Computed values

| Crystal | Symmetry | Functional | Result |
|---|---|---|---|
| Al2Ge2O7 | C2/m, #12 | r2SCAN shifted to the HSE06 gap | long-wavelength refractive index 1.74; optical dielectric constant 3.01; refractive index at 589 nm 1.75; Δn(λ → ∞) 0.033; birefringence (λ = 589 nm) 0.035; Abbe coefficient 63 |
| K3FeIn2O6 | C2/m, #12 | HSE06 | highest Fe on-site moment magnitude within atom-centered spheres 4.11 Bohr magnetons |
| TaAgZn2 | P4/mmm, #123 | r2SCAN | tantalum electric field gradient (Vzz) 19.0 ×10²¹ V/m²; ηQ(Ta) 0.00; modulus of the tantalum nuclear quadrupole coupling e²Qq/h 1457 MHz; Ta NQR frequency ν_NQR (highest line) 312 MHz; silver electric field gradient (Vzz) 3.06 ×10²¹ V/m²; ηQ(Ag) 0.00 |
| RaCoF6 | C2/m | r2SCAN+U shifted to the HSE06 gap | long-wavelength refractive index 1.70; optical dielectric constant 2.89; refractive index at 589 nm 1.74; Δn(λ → ∞) 0.024; birefringence (λ = 589 nm) 0.027; Abbe coefficient 25 |